Calculated properties

Task: estimate the hybrid DFT (HSE06) result for Y on La's site next to interstitial O in hexagonal La2O3 in P-3m1 (in its lowest form at each charge) (remark: it may have changed its form; not checked against measurements).
Answer: formation enthalpy change of the defect in charge state +2 with -2% equibiaxial strain in the (001) plane, Fermi energy at the valence-band edge 308 meV